HSE06 (on a learned potential's structures, which DFT didn't relax again where its forces were small, with any size correction from that potential's own relaxations, and in HSE06's lattice) gives Sr4Pb4FeAl3V4O24 (P-43m) (ion: O, by: vacancy, directions: 3) (remark: here with no correction for the supercell's size) an O vacancy migration barrier for 3D diffusion (HSE06) of 0.31 eV. a search for hops corrected in HSE06 (with a learned potential, which alone relaxed some or all structures) predicts that YPaO4 (I41/amd) (ion: O, by: vacancy, directions: 3) (remark: here with no correction for the supercell's size) has an O vacancy migration barrier for 3D diffusion (HSE06) of 0.37 eV. a search for hops corrected in HSE06 (with a learned potential, which alone relaxed some or all structures) predicts that nickel titanium oxide (R3c) (ion: O, by: vacancy, directions: 3) has an O vacancy migration barrier for 3D diffusion (HSE06) of 1.02 eV. a search for hops corrected in HSE06 (with a learned potential, which alone relaxed some or all structures) predicts that BaCuO2 (P42/mmc) (ion: O, by: vacancy, directions: 3) has an O vacancy migration barrier for 3D diffusion (HSE06) of 0.66 eV. HSE06 (on a learned potential's structures, which DFT didn't relax again where its forces were small, with any size correction from that potential's own relaxations, and in HSE06's lattice) gives AlCrO3 (R3c) (ion: O, by: vacancy, directions: 3) (remark: here with no correction for the supercell's size) an O vacancy migration barrier for 3D diffusion (HSE06) of 1.27 eV. a search for hops corrected in HSE06 (with a learned potential, which alone relaxed some or all structures) predicts that Ba3NiO4 (R-3) (remark: here with no correction for the supercell's size) has an O vacancy migration barrier for 3D diffusion (HSE06) of 1.27 eV. a search for hops corrected in HSE06 (with a learned potential, which alone relaxed some or all structures) gives La2NiGeO6 (R-3) (ion: O, by: vacancy, directions: 3) (remark: here with no correction for the supercell's size) an O vacancy migration barrier for 3D diffusion (HSE06) of 0.74 eV. a search for hops corrected in HSE06 (with a learned potential, which alone relaxed some or all structures) gives Ba2In2O5 (Pbam) (ion: O, by: vacancy, directions: 3) (remark: here with no correction for the supercell's size) an O vacancy migration barrier for 3D diffusion (HSE06) of 0.97 eV. HSE06 (on a learned potential's structures, which DFT didn't relax again where its forces were small, with any size correction from that potential's own relaxations, and in HSE06's lattice) predicts that Ca4HfTi3O12 (P21/c) (ion: O, by: vacancy, directions: 3) has an O vacancy migration barrier for 3D diffusion (HSE06) of 0.55 eV. HSE06 (on a learned potential's structures, which DFT didn't relax again where its forces were small, with any size correction from that potential's own relaxations, and in HSE06's lattice) predicts that LiNbO3-type zinc metatitanate (ion: O, by: vacancy, directions: 3) has an O vacancy migration barrier for 3D diffusion (HSE06) of 0.95 eV. HSE06 (on a learned potential's structures, which DFT didn't relax again where its forces were small, with any size correction from that potential's own relaxations, and in HSE06's lattice) gives Nd3YAl4O12 (R-3c) (ion: O, by: vacancy, directions: 3) (remark: here with no correction for the supercell's size) an O vacancy migration barrier for 3D diffusion (HSE06) of 0.50 eV. HSE06 (on a learned potential's structures, which DFT didn't relax again where its forces were small, with any size correction from that potential's own relaxations, and in HSE06's lattice) gives Lu2UZrO8 (I-4) (ion: O, by: vacancy, directions: 3) (remark: here with no correction for the supercell's size) an O vacancy migration barrier for 3D diffusion (HSE06) of 0.39 eV. HSE06 (on a learned potential's structures, which DFT didn't relax again where its forces were small, with any size correction from that potential's own relaxations, and in HSE06's lattice) predicts that AgAlO2 (Pna21) (remark: here with no correction for the supercell's size) has an O vacancy migration barrier for 3D diffusion (HSE06) of 1.74 eV. a search for hops corrected in HSE06 (with a learned potential, which alone relaxed some or all structures) gives LaPaO4 (I41/amd) (ion: O, by: vacancy, directions: 3) an O vacancy migration barrier for 3D diffusion (HSE06) of 0.34 eV. a search for hops corrected in HSE06 (with a learned potential, which alone relaxed some or all structures) predicts that RaCuO2 (P42/mmc) (ion: O, by: vacancy, directions: 3) (remark: here with no correction for the supercell's size) has an O vacancy migration barrier for 3D diffusion (HSE06) of 0.38 eV. a search for hops corrected in HSE06 (with a learned potential, which alone relaxed some or all structures) gives La2UO6 (P212121) (remark: here with no correction for the supercell's size) an O vacancy migration barrier for 3D diffusion (HSE06) of 1.08 eV.